DFT results

With DFT (PBE), we obtain for TiZrGe$_{2}$Si$_{2}$ (space group C2) a density of states within about 0.4 eV of the Fermi level of 0.361 states/eV per atom.

With DFT (PBE), we obtain for a neutral Ba vacancy in BaSrZn2Ge2 (space group P-6m2) (24-atom cell) a mean outward shift of the defect site's first shell of neighbours of -0.017 Å and a largest shift of a host atom of 0.072 Å.